Computed values

Within harmonic transition-state theory on r2SCAN+rVV10//rev-vdW-DF2, silicon-assisted abstraction MoI4* + Si* → MoI3* + SiI* on Mo(110) precovered with 10.7 Si per nm² (cell cross-section 1.12 nm^2) (remark: the same calculation in rev-vdW-DF2 missed its lab check on clean surfaces' barriers; an adsorbed state may be short-lived; a lower path, on which other bonds change too, may exist; may be too fast, as any rise to the separated fragments isn't counted) is found to have a log10 of the forward rate constant in s⁻¹ (200 °C, per site at unit coverages) of 6.0, a log10 of the forward rate constant in s⁻¹ (300 °C, per site at unit coverages) of 7.1 and a log10 of the forward rate constant in s⁻¹ (400 °C, per site at unit coverages) of 7.9.

Within harmonic transition-state theory on rev-vdW-DF2, dissociation of adsorbed cyclo[CH(O)CHCH2CH2CHCH] into cyclo[CH(O)CHCHCH2CHCH]* and H* on Rh(100) (remark: this method missed its lab check on barriers) is found to have a log10 of the forward rate constant in s⁻¹ (200 °C) of 10.9, a log10 of the forward rate constant in s⁻¹ (300 °C) of 11.2, a log10 of the forward rate constant in s⁻¹ (400 °C) of 11.4 and a log10 of the backward rate constant in s⁻¹ (300 °C, per site at unit coverages) of 5.8.

the reaction Ru(acac)2(CO)2* + O* → Ru(acac)(CO)2* + CH3C(O)2CHC(CH3)O* on Ru(0001) precovered with 7.5 O per nm² (1.59 nm² cell, acac: acetylacetonate) was studied in harmonic transition-state theory on rev-vdW-DF2 (remark: this method missed its lab check on clean surfaces' barriers; the barrier may be too low, as DFT didn't follow the whole path; DFT didn't follow the whole path; may be too fast, as any rise to the separated fragments isn't counted), where its log10 of the forward rate constant in s⁻¹ (200 °C, per site at unit coverages) equals -11.6, its log10 of the forward rate constant in s⁻¹ (300 °C, per site at unit coverages) equals -7.3 and its log10 of the forward rate constant in s⁻¹ (400 °C, per site at unit coverages) equals -4.3.

the reaction Ir(EtCp)(cod)* + O* → Ir(cyclo[C(CHCH3)CHCHCHCH])(cod)* + OH* on Ir(211) precovered with 7.7 O per nm² (1.82 nm² cell, cod: 1,5-cyclooctadiene) was studied in harmonic transition-state theory on optB88-vdW//rev-vdW-DF2 (remark: the same calculation in rev-vdW-DF2 missed its lab check on clean surfaces' barriers; may be too fast, as any rise to the separated fragments isn't counted), where its log10 of the forward rate constant in s⁻¹ (200 °C, per site at unit coverages) equals 5.8, its log10 of the forward rate constant in s⁻¹ (300 °C, per site at unit coverages) equals 7.1 and its log10 of the forward rate constant in s⁻¹ (400 °C, per site at unit coverages) equals 8.1.

Within harmonic transition-state theory on optB88-vdW//rev-vdW-DF2, the reaction Ni(CH3C(CH2)CH3)* → Ni* + CH3C(CH2)CH3* on Al-terminated NiAl(100) (remark: the same calculation in rev-vdW-DF2 missed its lab check on barriers; the barrier may be too low, as DFT didn't follow the whole path) is found to have a log10 of the forward rate constant in s⁻¹ (200 °C) of 5.2, a log10 of the forward rate constant in s⁻¹ (300 °C) of 6.4, a log10 of the forward rate constant in s⁻¹ (400 °C) of 7.3 and a log10 of the backward rate constant in s⁻¹ (300 °C, per site at unit coverages) of 5.4.